First-principles data

Within DFT-PBE, a (001)-oriented surface of iron monoboride (FeB) (Cmcm) (8.9 Å film) is found to have a work function Φ of 5.0 eV. As measured, FeB (Pnma) has a work function of 3.6 eV. Sn3SeTe2(010) (C2/m) (19.7 Å film) was studied in DFT-PBEsol, where its work function Φ equals 4.3 eV. A two-dimensional crystal of SnCuO2 (P4mm) (3 layers) was studied in RPBE+D3, where its work function Φ equals 5.0 eV. The (100) surface of BaCuSbF (P4/nmm) (9.0 Å film) was studied in DFT-PBE, where its work function Φ equals 3.8 eV.